Crystal; Space group; System; Method; Calculated band gap [eV]; observed
As3GaIn6Sb4; Cm; -; HSE03; 0.00; -
CuGaMgPt; F-43m; -; HSE06 hybrid DFT; 0.00; -
Ba2S4Si; P21/m; constrained to the Sr2SiS4 lattice; GLLB-SC; 5.05; -
MoNb3; Immm; -; revTPSS; 0.00; -
alpha′-CoFe; -; (110) biaxial strain, ε_∥ = +2.4%, ε_⊥ = 0; PBEsol+DMFT; 0.00; unstrained CoFe (phase not stated): band gap = 0 eV (metallic, no gap)
CaHN2Sr; P-1; -; r2SCAN meta-GGA; 0.00; -
GeS4Tl2Zn; I-42m; constrained to the Tl2CdGeS4 lattice; HSE06 hybrid DFT; 1.61; -
AsIn2P; P3m1; (0001) biaxial strain, ε_∥ = +2.4%, ε_⊥ = 0; HSE06 hybrid DFT; 0.38; -